Crystal  System  Theory  Remark  Calculated gap between the doped cell's filled and empty bands (at the sampled k-points) [eV]
Cl-substituted 2H-MoS₂ (P63/mmc, 1.56% of S replaced, N_Cl = 5.8×10²⁰ cm⁻³)  layered bulk, q = 0 dopants in a periodic supercell, cell fixed at the host r2SCAN+rVV10 lattice, dopant site m, spin-orbit coupling not included  TASK on r²SCAN+rVV10 geometries  not checked against measurements; another form is close in energy, and other methods may prefer it; other states lie between the host-like edges  0.325